First-principles data

DFT (r2SCAN) gives the NiAl(110)/S/NiAl(110) sandwich (CsCl-type NiAl, 6.9 S atoms per nm²) (lower layer first, close-packed rows parallel) (remark: an idealized interface) an average Bader charge per S atom in the interlayer of -1.24 e, a minimum S-Al internuclear distance of 2.34 Å and a minimum S-Ni internuclear distance of 2.20 Å.
DFT (r2SCAN) predicts that fcc-Rh(111)/S/fcc-Rh(111) with an interfacial S areal density of 12.4 nm⁻² (layers listed bottom-up, with close-packed rows aligned and the two leads in twin orientation) (remark: an idealized interface; a lower structure may exist) has an average Bader charge per S atom in the interlayer of -0.35 e and a minimum S-Rh internuclear distance of 2.19 Å.